Computed values

interstitial H near the interface of orthorhombic Hf0.5Zr0.5O2(100) on amorphous Al2O3, 3.5 Å into the amorphous Al2O3 from interface 1, bonded to 1 O at charge +1, bonded to 2 Al at charge -1 | HISS (remark: one site in one model; its depth differs with its charge; the same calculation in HSE06 missed its lab check) | (+1/-1) charge transition level above the VBM of orthorhombic Hf0.5Zr0.5O2: 4.81 eV
V_O–NH complex near the o-Hf0.5Zr0.5O2(100)/a-SiO2 interface, 0.3 Å into the orthorhombic Hf0.5Zr0.5O2 from interface 1 | r2SCAN (remark: one site in one model; a metastable level in HSE06; the same calculation in HSE06 missed its lab check) | (+1/0) charge transition level above the VBM of orthorhombic Hf0.5Zr0.5O2: 0.46 eV